Computed values

| crystal | theory | result |
|---|---|---|
| Si₀.₅Ge₀.₅/amorphous Ti₀.₃₃(Si,Ge)0.67 interface (sample 4) with S in place of Si at site 1 of layer 4 (neighboring atoms: 1 Ge and 3 Si) | r2SCAN (VASP, relaxed) | segregation energy relative to the bulk -0.34 eV; electron injection barrier shift -0.462 eV; excess volume introduced by the dopant 6.11 Å^3 |
| Ga_Si in the film at the a-Ti₀.₅₀Si₀.₅₀/Si interface (sample 6, site 1, neighbors: 2 Ti, 4 Si) | HSE06 (our DFT code, unrelaxed, k points: 2) | segregation energy relative to the bulk -0.98 eV; electron injection barrier shift 0.156 eV |
| As for Si in plane 1 (site 1, with 1 Co and 3 Si as neighbours) at a contact of amorphous Co0.50Si0.50 on Si, sample 2 | r2SCAN (VASP, relaxed) | segregation energy relative to the bulk -0.84 eV; electron injection barrier shift -0.210 eV; excess volume introduced by the dopant 4.09 Å^3 |
| As_Si impurity at film site 11 in wide sample 5 of the Si/a-Ti₀.₅₀Si₀.₅₀ interface (local coordination 4 Ti + 3 Si) | r2SCAN (our DFT code, on VASP's structure, k points: 3) | segregation energy relative to the bulk -0.38 eV; electron injection barrier shift 0.006 eV |
| Ga for Si in plane 4 (site 1, with 2 Ge and 2 Si as neighbours) at a contact of amorphous Ti0.50(Si,Ge)0.50 on Si0.5Ge0.5, sample 14 | r2SCAN (VASP, unrelaxed, k points: 8) | segregation energy relative to the bulk -0.22 eV; electron injection barrier shift 0.594 eV |
| a-Ti₀.₅₀(Si,Ge)0.50/Si₀.₅Ge₀.₅ (wide contact sample 6, dopant: P on Ge, plane 4, site 6, NN: 2 Ge, 2 Si) | HSE06 + SOC | segregation energy relative to the bulk -0.77 eV; electron injection barrier shift -0.492 eV |
| substitutional selenium on silicon site 3 of atomic plane 1, surrounded by 2 Ti, 2 Ge and 1 Si, in wide sample 3 of an amorphous Ti₀.₅₀(Si,Ge)0.50 contact to Si₀.₅Ge₀.₅ | HSE06 + SOC | segregation energy relative to the bulk -2.47 eV; electron injection barrier shift 0.006 eV |
| B-on-Si defect in atomic layer 5 (site 2, next to 4 Si atoms) of the Si/amorphous Ti₀.₅₀Si₀.₅₀ junction, sample 10 | HSE06 + SOC | segregation energy relative to the bulk -0.6 eV; electron injection barrier shift 1.276 eV |
| C dopant occupying Si site 3 in plane 1 of an amorphous Co₀.₅₀Si₀.₅₀ contact to Si (3 Co and 2 Si nearest neighbors, sample 4) | r2SCAN (VASP, unrelaxed, k points: 2, spin: False) | segregation energy relative to the bulk 0.49 eV; electron injection barrier shift -0.06 eV |
| As for Ge in plane 4 (site 6, with 2 Ge and 2 Si as neighbours) at a contact of amorphous Ti0.50(Si,Ge)0.50 on Si0.5Ge0.5, wide sample 6 | r2SCAN (VASP, unrelaxed) | segregation energy relative to the bulk -0.6 eV; electron injection barrier shift -0.460 eV |
| Al_Si in the film at the a-Ti₀.₅₀Si₀.₅₀/Si interface (sample 6, site 7, neighbors: 7 Ti, 3 Si) | HSE06 + SOC | segregation energy relative to the bulk -1.23 eV; electron injection barrier shift 0.000 eV |
| P_Si in the film at the a-Ti₀.₅₀Si₀.₅₀/Si interface (sample 8, site 13, neighbors: 6 Ti, 1 Si) | r2SCAN (our DFT code, on VASP's structure) | segregation energy relative to the bulk -1.40 eV; electron injection barrier shift -0.01 eV |
| a-Ti₀.₅₀(Si,Ge)0.50/Si₀.₅Ge₀.₅ (wide contact sample 6, dopant: Sb on Ge, plane 4, site 6, NN: 2 Ge, 2 Si) | r2SCAN (VASP, relaxed) | segregation energy relative to the bulk -0.69 eV; electron injection barrier shift -0.441 eV; excess volume introduced by the dopant 7.79 Å^3 |
| In dopant occupying Si site 1 in plane 1 of an amorphous Ti₀.₅₀Si₀.₅₀ contact to Si (1 Ti and 4 Si nearest neighbors, sample 10) | HSE06 + SOC | segregation energy relative to the bulk -1.02 eV; electron injection barrier shift 0.075 eV |
| interstitial boron occupying a film void with no near neighbours (site 1) in wide model 8 of the amorphous Ti₀.₅₀(Si,Ge)0.50-on-Si₀.₅Ge₀.₅ contact | HSE06 + SOC | segregation energy relative to the bulk -0.15 eV; electron injection barrier shift -0.101 eV |
| In for Si in plane 3 (site 1, with 2 Ge and 2 Si as neighbours) at a contact of amorphous Ti0.50(Si,Ge)0.50 on Si0.5Ge0.5, sample 9 | HSE06 + SOC | segregation energy relative to the bulk -0.73 eV; electron injection barrier shift 0.541 eV |
| Sn-on-Si defect in atomic layer 4 (site 1, next to 4 Si atoms) of the Si/amorphous Ti₀.₅₀Si₀.₅₀ junction, sample 14 | r2SCAN (our DFT code, on VASP's structure) | segregation energy relative to the bulk -0.06 eV; electron injection barrier shift 0.015 eV |
| C for Si in plane 3 (site 2, with 4 Si as neighbours) at a contact of amorphous Ti0.50Si0.50 on Si, sample 26 | r2SCAN (our DFT code, unrelaxed, k points: 4) | segregation energy relative to the bulk -0.08 eV; electron injection barrier shift 0.154 eV |
| B-on-Si defect in atomic layer 2 (site 4, next to 4 Si atoms) of the Si/amorphous Pt₀.₅₀Si₀.₅₀ junction, sample 2 | r2SCAN (VASP, relaxed, k points: 4, spin orbit: False) | segregation energy relative to the bulk -0.14 eV; electron injection barrier shift 0.189 eV; excess volume introduced by the dopant -11.4 Å^3 |
| Se for Si in plane 2 (site 3, with 3 Ti and 3 Si as neighbours) at a contact of amorphous Ti0.50Si0.50 on Si, sample 11 | HSE06 + SOC | segregation energy relative to the bulk -1.92 eV; electron injection barrier shift -0.058 eV |
| sample 10 of the contact of amorphous Ti₀.₅₀(Si,Ge)0.50 on Si₀.₅Ge₀.₅ with Ge replaced by Al at plane 3, site 3 (2 Ge and 2 Si neighbours) | HSE06 + SOC | segregation energy relative to the bulk -0.57 eV; electron injection barrier shift 0.350 eV |
| Sn-on-Si defect in atomic layer 3 (site 2, next to 4 Si atoms) of the Si/amorphous Mo₀.₃₃Si₀.₆₇ junction, sample 2 | HSE06 + SOC | segregation energy relative to the bulk 0.09 eV; electron injection barrier shift -0.008 eV |